Calculated properties

YZnAsO (P4/nmm), (100) surface, against: water
functional: r2SCAN+rVV10
semi-local DFT ionization potential (IP): 4.09 eV
semilocal EA: 2.48 eV

LiGaO2 (Pna21), (010) surface, atoms: as cut, against: ZnO
functional: DFT (r2SCAN)
semi-local DFT ionization potential (IP): 6.60 eV
semilocal EA: 2.63 eV

(11-1) Cs₃Te₂S surface (#12)
functional: r2SCAN+rVV10
semi-local DFT ionization potential (IP): 3.64 eV
semilocal EA: 2.42 eV

(010) monoclinic digallium triselenide surface, atoms: as cut
functional: r2SCAN+rVV10
semi-local DFT ionization potential (IP): 5.49 eV
semilocal EA: 4.05 eV

(100) Al₄SnO₇ surface (#15)
functional: r2SCAN+rVV10
semi-local DFT ionization potential (IP): 6.24 eV
semilocal EA: 2.98 eV

lithium borocarbide (LiBC) (#194), (11-20) face
functional: r2SCAN+rVV10
remark: about 0.9 eV more on a face of like energy
semi-local DFT ionization potential (IP): 3.90 eV
semilocal EA: 2.83 eV

(11-20) HoCuSeS surface (#156)
functional: r2SCAN+rVV10
remark: 4f levels left out
semi-local DFT ionization potential (IP): 4.58 eV
semilocal EA: 3.14 eV

cadmium orthogermanate (Cd₂GeO₄) (#62), (100) face, atoms: as cut
functional: r2SCAN+rVV10
semi-local DFT ionization potential (IP): 6.03 eV
semilocal EA: 4.14 eV

Sc4C3 (I-43d), (100) surface, atoms: as cut
functional: r2SCAN+rVV10
semi-local DFT ionization potential (IP): 3.82 eV
semilocal EA: 3.39 eV

InGa2AlO6 (Cm), (010) surface
functional: r2SCAN+rVV10
semi-local DFT ionization potential (IP): 7.72 eV
semilocal EA: 4.78 eV

(001) post-perovskite magnesium metagermanate surface, atoms: as cut
functional: r2SCAN+rVV10
remark: from the mean of two faces 2.4 eV apart
semi-local DFT ionization potential (IP): 5.87 eV
semilocal EA: 2.19 eV

(10-14) dolomite-type SrSn(BO₃)₂ surface (#148), atoms: as cut
functional: DFT (r2SCAN)
semi-local DFT ionization potential (IP): 7.40 eV
semilocal EA: 2.75 eV